formula  case  functional  remark  result
dissociation of bis(trimethylsilyl)amide from HfCl3(hmds) in the gas phase  hmds: bis(trimethylsilyl)amido  ωB97M-V//ωB97X-D3(BJ)  not checked against measurements  BDE at 0 K 5.06 eV
a-InZnO (In:Zn = 1:5)  O atom (bonded to 1 In and 4 Zn; 3.24 Å from the defect) at interstitial H (charge +1; as a hydroxyl; nearest metals Zn at 2.3 Å, Zn at 2.4 Å, In at 2.5 Å, In at 2.7 Å and Zn at 2.9 Å)  HSE06 on r²SCAN geometries  such values missed their lab check; a learned potential made the glass; the sign means little, as η is near 1  oxygen-17 quadrupolar coupling C_Q -2.82 MHz